Calculations on body-centered cubic Ta with DFT (PBEsol) yield a density of states within about 0.4 eV of the Fermi level of 1.271 states/eV per atom, a shear modulus (Hill average) of 68.42 GPa, a Young's modulus (Hill average) of 185.0 GPa, an elastic constant C11 of 285.5 GPa, an elastic constant C12 of 169.4 GPa and an elastic constant C44 of 76.36 GPa. When it is measured, the shear modulus is 69.2 GPa (bcc, polycrystal, 298 K), the Young's modulus is 185 GPa (bcc), the C11 is 260.9 GPa (single crystal, 300 K, adiabatic), the C12 is 161 GPa (bcc) and the C44 is 82.6 GPa (cubic, single crystal, 298 K).
With r2SCAN meta-GGA, we obtain for S substituting for Se in OsSe2 in Pa-3 (1 in 16) (remark: doubtful) a density of states within about 0.4 eV of the Fermi level of 0.063 states/eV per atom.
With LAK, we obtain for LiPd₂Tl in I4/mmm, no. 139 a density of states within about 0.4 eV of the Fermi level of 0.268 states/eV per atom.
With DFT (PBE), we obtain for the point defect Nb_Ti (next to 2 Ge and 8 Si) in ordered TiGe₀.₅Si₁.₅ in P2, no. 3 (6.25% Nb-doped) a density of states within about 0.4 eV of the Fermi level of 0.323 states/eV per atom.
With DFT-LDA, we obtain for the point defect Zr_Ti in TiN (site fraction 1/16) a density of states within about 0.4 eV of the Fermi level of 0.380 states/eV per atom.
With DFT (PBE), we obtain for FeNiN in P4/mmm, no. 123 a density of states within about 0.4 eV of the Fermi level of 0.890 states/eV per atom, a spin polarisation near the Fermi level of -29.61 % and a largest spin moment on one atom of 2.245 μB.
With DFT (PBE), we obtain for HfN in P6₃/mmc, no. 194 (with +1% equibiaxial strain applied parallel to (0001)) a density of states within about 0.4 eV of the Fermi level of 0.230 states/eV per atom.
Calculations on Si₃C in P4̄m2, no. 115 with LAK yield a density of states within about 0.4 eV of the Fermi level of 0.048 states/eV per atom.
Calculations on ThPt₂ in Fd3̄m, no. 227 with r2SCAN+SOC yield a density of states within about 0.4 eV of the Fermi level of 0.660 states/eV per atom.
Calculations on the point defect Oᵢ[0] in Ba₄As₃ in I4̄3d, no. 220 (supercell of 28 atoms) with DFT (PBEsol) yield a density of states within about 0.4 eV of the Fermi level of 0.627 states/eV per atom.
Calculations on the point defect Bi_Se (site 1 of 2) in NbSeTe in P6̄m2, no. 187 (site fraction 1/12) with PBE+D3(BJ) (remark: doubtful: the average over energy may be far from the value at the Fermi level itself, and can even change the other way) yield a density of states within about 0.4 eV of the Fermi level of 0.812 states/eV per atom.
With DFT (PBEsol), we obtain for rock-salt SnP in Fm-3m (remark: doubtful) a density of states within about 0.4 eV of the Fermi level of 0.325 states/eV per atom.
With RPBE, we obtain for fluorite-type CoSi₂ a density of states within about 0.4 eV of the Fermi level of 0.364 states/eV per atom.
With r2SCAN meta-GGA, we obtain for the point defect Mo_Zr in ZrTi₂ in P6̄m2, no. 187 (site fraction 1/12) a density of states within about 0.4 eV of the Fermi level of 1.104 states/eV per atom.
Calculations on the point defect Sn_Al in Ti₄Al₂CN in P3̄m1, no. 164 (site fraction 1/8) with optB88-vdW yield a density of states within about 0.4 eV of the Fermi level of 0.427 states/eV per atom.
With r2SCAN meta-GGA, we obtain for RuPdZnPb in P4mm, no. 99 a density of states within about 0.4 eV of the Fermi level of 0.431 states/eV per atom.
Calculations on the point defect Ga_Si (site 2 of 2) in PtPdSi₂ in Pmn2₁, no. 31 (25% Ga-doped) with DFT-LDA yield a density of states within about 0.4 eV of the Fermi level of 0.233 states/eV per atom.
With DFT-LDA, we obtain for the point defect Oᵢ[0] in AuIn₂ in P4/nmm, no. 129 (supercell of 24 atoms) a density of states within about 0.4 eV of the Fermi level of 0.366 states/eV per atom.
With DFT (PBEsol), we obtain for the point defect B_C (next to 1 Nb, 3 Ta and 2 Ti) in TiTa₂NbC₄ in P2/m, no. 10 (6.25% B-doped) a density of states within about 0.4 eV of the Fermi level of 0.318 states/eV per atom.
Calculations on a neutral Si vacancy (next to 1 Ge and 3 Si) in Si4Ge3Sn in P3m1 (32-atom cell) with r2SCAN meta-GGA yield a density of states within about 0.4 eV of the Fermi level of 0.158 states/eV per atom.
Calculations on InGaB₆Sb₈ in Amm2, no. 38 with PBE+D3(BJ) yield a density of states within about 0.4 eV of the Fermi level of 0.082 states/eV per atom.
Calculations on WMoIrCo₄Cu in Pm, no. 6 with DFT (PBEsol) yield a density of states within about 0.4 eV of the Fermi level of 0.895 states/eV per atom and an energy of mixing from WMoIrCo5 and WMoIrCu5 in the Amm2 structure of 24.36 meV/atom.
Calculations on the point defect B_C in Si₂CGe in P4̄m2, no. 115 (site fraction 1/8) with DFT (PBEsol) yield a density of states within about 0.4 eV of the Fermi level of 0.214 states/eV per atom.
With DFT (PBEsol), we obtain for the point defect Sb_P in filled skutterudite LaOs₄P₁₂ in Im3̄, no. 204 (site fraction 1/24) (remark: doubtful) a density of states within about 0.4 eV of the Fermi level of 0.226 states/eV per atom.